Calculated properties

With RPBE//rev-vdW-DF2, we obtain for the cyclo[CCCHCHCH] ring on Ni-terminated Ni2Si(100), δ phase, axes ordered b < a < c (remark: the same calculation in rev-vdW-DF2 missed its lab check) a formation energy (against CH4(g) and H2(g)) of 7.43 eV.

Calculations on the perfect dislocation of 60° character in CdTe (cadmium telluride) (space group F-43m, #216) (Burgers vector 1/2⟨110⟩, line along ⟨110⟩, glide plane (111), core structure: glide set, with a 5/7 ring and a single period, dipole array with cores 22 Å apart) with r2SCAN (remark: not checked against measurements) yield a shortest Cd-Te bond (at the Te core) of 2.77 Å, a longest Cd-Te bond (at the Te core) of 3.01 Å and a Te-Te bond length (at the Te core) of 2.81 Å.

Calculations on [SbCl(OH)5]⁻ = [SbOCl(OH)4]²⁻ + H⁺ (aqueous) with r2SCAN-D4/SMD//B3LYP-D4 with no outer waters and a literature proton hydration energy (remark: the same calculation in ωB97M-V/SMD missed its lab check; the method's mean absolute error on like measurements is 4.0 log units) yield a pKa at 25 °C of 20.4.

With HSE06-D3(BJ)//r2SCAN+rVV10, we obtain for the reaction NH3 → NH2* + H* (dissociative adsorption) on pristine amorphous InGaZnO4 (periodic cell with a 1.16 nm² cross section) (remark: one patch of a glass that a learned potential made) a theoretical gap of the thin slab with its surface states (before the step) of 2.99 eV, a highest occupied level of the slab (before the step, relative to vacuum) of -8.03 eV, a lowest unoccupied level of the slab (before the step, relative to vacuum) of -5.04 eV, a theoretical gap of the thin slab with its surface states (at the transition state) of 3.04 eV and a theoretical gap of the thin slab with its surface states (with the products adsorbed) of 3.05 eV.

With r2SCAN ΔSCF, we obtain for an O atom (neighbours Zn at 1.94 Å (which has 4 O), Zn at 1.99 Å (4 O), In at 2.10 Å (6 O), In at 2.25 Å (5 O); 2.75 Å from the defect) at an O vacancy holding one H (charge -1; as H on metal; the missing O was bonded to 2 In and 1 Zn; nearest metals Zn at 1.8 Å, In at 2.1 Å, In at 2.3 Å, In at 3.3 Å and In at 3.4 Å) in amorphous phase of In-Ga-Zn-O with 2:1:3 cation stoichiometry (remark: not checked against measurements; a learned potential made the glass; metals trap two of the electrons, and in HSE06 such forms are almost never as stable as charge +1; includes a lasting rearrangement of the glass; without the cell's charged background, about 0.2 eV higher per unit of positive charge) a core-level O 1s binding-energy shift (relative to its element's mean in the defect-free film) of 0.11 eV.

Calculations on tetragonal (P42/nmc) Hf0.5Zr0.5O2 with Ba on 3.12% of the cation sites and compensating vacancies on 1.56% of the O sites (clamped to the polar phase's (111) plane at -3% biaxial strain, in its own lowest orientation, one quasi-random Zr16Hf15BaO63 cell) with r2SCAN+rVV10 (remark: the tetragonal cell is distorted, and is tetragonal only on average) yield a density of 7.951 g/cm³ and an effective polar phonon frequency of 255 cm-1.

With scalar-relativistic ωB97M-V, we obtain for an isolated pair of neutral Ne and Mg atoms (lowest electronic state found, relative to the separate atoms) (remark: not checked against measurements) an interaction energy (2.4 Å apart) of 0.307 eV, an interaction energy (2.6 Å apart) of 0.185 eV, an interaction energy (2.8 Å apart) of 0.107 eV, an interaction energy (3 Å apart) of 0.058 eV and an interaction energy (3.25 Å apart) of 0.023 eV.

With CCSD(T)//ωB97X-D3(BJ), we obtain for the gas-phase dissociative ionization e⁻ + PtOCl2 → PtCl2⁺ + O + 2 e⁻ (remark: not checked against measurements; a ground state's spin is unsure) a thermochemical threshold energy at 0 K of 13.11 eV.